Computed values

- intermetallic Au5In (Cmmm): DFT (r2SCAN) interband ε2 (0.5 eV) 48, interband ε2 (0.75 eV) 54, interband ε2 (1 eV) 19, interband ε2 (1.25 eV) 9.1, interband ε2 (1.5 eV) 5.9, interband ε2 (2 eV) 7.7